DFT results

Compound & Symmetry & experiment & Method & Result \\
\hline
Ba3SnRuO7 & No. 107 & - & r2SCAN meta-GGA & mass density 6.90 g/cm3; formation energy with respect to competing phases 24 meV/atom; cohesive energy 5.32 eV atom⁻¹; density of states at the Fermi energy 0.20 per eV per atom \\
silver aluminum oxide & P6$_3$/mmc & - & r2SCAN meta-GGA & mass density 6.29 g/cm3; formation energy with respect to competing phases -59 meV/atom; cohesive energy 5.22 eV atom⁻¹ \\
Mg2Ge2As3P & C2 & - & r2SCAN meta-GGA & mass density 3.89 g/cm3; formation energy with respect to competing phases 12 meV/atom; cohesive energy 3.26 eV atom⁻¹ \\
SrGeSe2 & Pmc21 & - & r2SCAN+rVV10 & mass density 5.12 g/cm3; formation energy with respect to competing phases 42 meV/atom; cohesive energy 4.15 eV atom⁻¹ \\
Gd$_3$TcO$_7$ & Amm2 & - & r2SCAN meta-GGA & mass density 7.72 g/cm3; cohesive energy 6.58 eV atom⁻¹ \\
Ba$_2$CoNi$_4$Si$_4$ & C2/m & - & r2SCAN meta-GGA & mass density 5.63 g/cm3; formation energy with respect to competing phases 25 meV/atom; cohesive energy 4.69 eV atom⁻¹; density of states at the Fermi energy 0.40 per eV per atom \\
Fe$_3$GaSn$_2$ & P6/mmm & - & r2SCAN meta-GGA & mass density 7.66 g/cm3; formation energy with respect to competing phases 86 meV/atom; cohesive energy 3.89 eV atom⁻¹; density of states at the Fermi energy 0.31 per eV per atom \\
CsLiMgS$_2$ & I-4m2 & - & r2SCAN meta-GGA & mass density 3.04 g/cm3; formation energy with respect to competing phases -37 meV/atom; cohesive energy 3.58 eV atom⁻¹ \\
Na$_3$BiO$_4$ & P2/c & - & r2SCAN meta-GGA & mass density 5.51 g/cm3; formation energy with respect to competing phases -73 meV/atom; cohesive energy 3.63 eV atom⁻¹ \\
LiAgF$_4$ & C2/c & - & r2SCAN meta-GGA & mass density 4.41 g/cm3; formation energy with respect to competing phases -47 meV/atom; cohesive energy 3.22 eV atom⁻¹ \\
FeSi2 & Cmce & density = 4.9 g/cm³ (300 K) & r2SCAN meta-GGA & mass density 5.08 g/cm3; formation energy with respect to competing phases -100 meV/atom; cohesive energy 4.95 eV atom⁻¹ \\
Ba3SrMg2Si4O14 & Cm & - & r2SCAN meta-GGA & mass density 4.12 g/cm3; formation energy with respect to competing phases 1 meV/atom; cohesive energy 6.13 eV atom⁻¹ \\